{"compound": "Sn2Pd3Ni3", "space_group": "Pmm2", "method": "GGA-PBEsol", "formation energy [eV per atom]": -0.31}
{"compound": "LiMg14Ti", "space_group": "Amm2", "method": "SevenNet-0 (machine-learned potential)", "formation energy [eV per atom]": 0.05}
{"compound": "MgHfInC", "space_group": "P-6m2", "method": "r²SCAN", "formation energy [eV per atom]": -0.42}
{"compound": "AgRbF3", "space_group": "I4/mcm", "method": "GGA-PBE", "formation energy [eV per atom]": -1.88}
{"compound": "Mn3Cu3GaO8", "space_group": "C2/m", "method": "PBE+U", "formation energy [eV per atom]": -1.42}
{"compound": "cubic SrSnO3", "space_group": "Pm-3m", "method": "GGA-PBE", "formation energy [eV per atom]": -2.15}
{"compound": "beta-Ge3N4", "space_group": "P6_3/m", "method": "SevenNet-0+D3(BJ) (machine-learned potential)", "formation energy [eV per atom]": -0.21, "experiment": "Ge3N4 (phase not stated): formation enthalpy -15.7 kcal/mol (298 K)"}
{"compound": "CdZn4O5", "space_group": "Cm", "method": "GGA-PBEsol", "formation energy [eV per atom]": -1.38}
{"compound": "Co8WTa2Ti", "space_group": "P3m1", "method": "GGA-PBEsol", "formation energy [eV per atom]": -0.22}
{"compound": "Mo3Nb2Hf3N8", "space_group": "Pm", "method": "rVV10", "remark": "doubtful: it includes the strain energy of another functional's geometry", "formation energy [eV per atom]": -0.92}
{"compound": "SnCs2Br3I3", "space_group": "R3m", "method": "GGA-PBEsol", "formation energy [eV per atom]": -1.27}
{"compound": "HfNb3N4", "space_group": "P-6m2", "method": "GGA-PBEsol", "formation energy [eV per atom]": -1.50}